First-principles data

Compound  Symmetry  System  Method  Result
Fe$_{2}$CoNiPd$_{4}$P$_{4}$  I$\bar{4}$2m  +6.75% [100]/[001] shear strain  HSE  DOS within ~0.4 eV of E$_{F}$ 0.222 states/eV per atom; total energy per atom referenced to zero strain 10.09 meV per atom; tangential stress 4.016 GPa
Zr$_{4}$Al$_{5}$B$_{3}$  P$\bar{6}$m2  -  r²SCAN+D3(BJ)-ATM  DOS within ~0.4 eV of E$_{F}$ 0.154 states/eV per atom
Hf$_{4}$ZrTiSn$_{2}$  I4/mmm  -  GGA-PBEsol  DOS within ~0.4 eV of E$_{F}$ 1.147 states/eV per atom; G$_{Hill}$ 46.37 GPa; VRH Young's modulus 123.0 GPa; stiffness matrix element C11 205.6 GPa; stiffness matrix element C12 40.87 GPa; stiffness matrix element C13 104.9 GPa
HfZrTi$_{2}$Ta$_{4}$Ge$_{4}$  Amm2  at p = 16 GPa  HSE  DOS within ~0.4 eV of E$_{F}$ 0.384 states/eV per atom
ordered TiSe$_{1.25}$Te$_{0.75}$  P3m1  -  rVV10  DOS within ~0.4 eV of E$_{F}$ 0.692 states/eV per atom
La$_{4}$Ga$_{3}$Si$_{5}$  Cm  same cell size and shape as Sc$_{4}$Ga$_{3}$Si$_{5}$  r²SCAN  DOS within ~0.4 eV of E$_{F}$ 0.522 states/eV per atom
tungsten disulphide  R$\bar{3}$m  -  HSE06+D3(BJ)  DOS within ~0.4 eV of E$_{F}$ 0.269 states/eV per atom; Γ-point frequency of the computational cell's topmost phonon branch 409.9 cm⁻¹
ordered Hf$_{0.5}$Zr$_{1.5}$In  P$\bar{3}$m1  -  r²SCAN  DOS within ~0.4 eV of E$_{F}$ 0.956 states/eV per atom; Γ-point frequency of the computational cell's topmost phonon branch 209.1 cm⁻¹; Zr$_{2}$In–Hf$_{2}$In mixing energy (P63/mmc endmembers as reference) 1.458 meV per atom
chromium disulfide  Pa$\bar{3}$  -  TM  DOS within ~0.4 eV of E$_{F}$ 0.223 states/eV per atom; spin polarization around the Fermi energy -41.06 %; largest local magnetic moment (spin contribution) 2.506 Bohr magnetons
Hf$_{8}$Fe$_{3}$Ni  P422  -  optB88-vdW  DOS within ~0.4 eV of E$_{F}$ 1.011 states/eV per atom
Mg5CdZn4Sn2  I4/mmm  +0.8% biaxial strain in the (001) plane  HSE  DOS within ~0.4 eV of E$_{F}$ 0.307 states/eV per atom
Hf2Zr2Se4STe3  Pm  -  rVV10  DOS within ~0.4 eV of E$_{F}$ 0.224 states/eV per atom; Γ-point frequency of the computational cell's topmost phonon branch 281.6 cm⁻¹